{"compound": "BaCu2Sb2", "space_group": "P4/nmm", "system": "(110) surface", "method": "DFT-r2SCAN", "surface energy [J/m²]": 0.62}
{"compound": "Cu3Au2", "space_group": "#83", "system": "(111)-oriented surface", "method": "DFT-r2SCAN", "surface energy [J/m²]": 1.33, "experiment": "Cu0.6Au0.4 (alloy): mean surface energy = 0.93 J/m² (1123 K)"}
{"compound": "LuNi2Si2", "space_group": "#139", "system": "(105)-oriented surface, non-spin-polarized", "method": "DFT-r2SCAN", "surface energy [J/m²]": 1.83}
{"compound": "Li2PbO3", "space_group": "#15", "system": "(11-3)-oriented surface", "method": "DFT-r2SCAN", "surface energy [J/m²]": 0.85}